{"compound": "amorphous HfO2 with 6.7 OH per nm²", "system": "reaction [C4H9S]* + HfCp2Me2 → Me* + [C4H9S]Hf(C5H5)2Me (HfCp2Me2 = bis(cyclopentadienyl)dimethylhafnium) at a full inhibitor layer of butanethiol (bound by BuSH + OH* → C4H9S* + H2O; 3.3 per nm²), less one molecule per cell,, 1.19 nm² cell, gas at 10 Pa", "method": "transition-state theory on optB88-vdW//r2SCAN+rVV10", "remark": "not checked against measurements; an unconfirmed saddle; one patch of a glass that a learned potential made; with estimated vibrations", "base-10 logarithm of the unimolecular rate constant from the adsorbed state in s⁻¹ at 250 °C": -0.5}
{"compound": "amorphous SiO2 surface with an OH density of 4.1 nm⁻²", "system": "reaction OH* + Si(nBu)(OH)3 → C4H11O3Si* + H2O (Si(nBu)(OH)3 = butyltrihydroxysilane), 1.45 nm² slab cell, gas phase at 10 Pa", "method": "transition-state theory on ωB97M-V//r2SCAN+rVV10", "remark": "r2SCAN+rVV10 missed its lab check on sticking probabilities; a higher saddle may lie on the way; one patch of a glass that a learned potential made; the adsorbed and transition states count from slightly different forms of the surface; the reference surface relaxed to a lower form; the slab has a lower form", "base-10 logarithm of the unimolecular rate constant from the adsorbed state in s⁻¹ at 250 °C": -1.6}